Crystal; System; Method; Remark; Highest harmonic LVM wavenumber of the defect in a rigid host [cm-1]; QTAIM charge of that F atom [e]
F_O in a-InGaZnO4 (cooling rate 270 K/ps); charge -1, as a fluoride ion, with two electrons trapped near it, with F bonded to Ga at 1.94 Å, In at 2.14 Å; r2SCAN; "a learned potential made the glass; in a larger cell the conduction band may take its electrons"; 418; -0.79